DFT results

## CdHg2SeO6 (P-1), (100) surface, 11.9 Å film
DFT (r2SCAN) results
mean distance to the nearest neighbour: 1.863 Å
distance between the film's outermost nuclei: 11.20 Å
shortest distance between two atoms: 1.623 Å

## UCuPO (No. 129), (100)-oriented surface, slab thickness = 5.6 Å
DFT (PBEsol) results
density of states within about 0.2 eV of the Fermi level: 1.337 states/eV per atom
spin polarisation near the Fermi level: 80.23 %
largest spin moment on one atom: 1.504 μB

## 1T-HfTe2 (P-3m1), Ge substituting for Te, 1 in 18
r²SCAN+D3(BJ) results
lattice constant a: 3.947 Å
lattice constant c: 6.665 Å
mean distance from the doped site to its 3 nearest neighbours: 2.670 Å
change in volume per atom: -2.218 %

## NbZnGa (P4/nmm), (001) surface, 13.6 Å film
HISS results
remark: doubtful: it includes the strain energy of another functional's geometry
surface energy: 2.28 J/m2

## LaGa2 (No. 227)
AM05 results
density of states within about 0.4 eV of the Fermi level: 0.582 states/eV per atom

## Zr4MoIn3 (No. 123), neutral Zr_Mo center, calculated in a cell of 32 atoms
HSE12s results
density of states within about 0.4 eV of the Fermi level: 0.564 states/eV per atom

## Pd2In3 (No. 127), (100)-oriented surface, slab thickness = 7.3 Å
DFT (r2SCAN) results
work function: 4.49 eV

## Hf6CuGa2 (P-62m), Si substituting for Ga, 1 in 6
hybrid DFT (HSE06) results
remark: doubtful
substitution energy: -0.59 eV

## HfZrTaTe4Se2 (No. 8)
r²SCAN+rVV10 results
formation energy: -0.96 eV/atom

## InAl2BP4 (No. 160)
hybrid DFT (HSE06) results
theoretical widest gap near the Fermi level: 0.898 eV
theoretical gap between filled and empty levels: 0.898 eV

## Zr3Pt2AuAl3 (P-62m), (10-10) surface, 11.8 Å film
DFT (PBEsol) results
surface energy: 2.14 J/m2

## In6Ga2Bi (No. 12), (010)-oriented surface, slab thickness = 4.7 Å
hybrid DFT (HSE06) results
remark: doubtful: it includes the strain energy of another functional's geometry
surface energy: 0.40 J/m2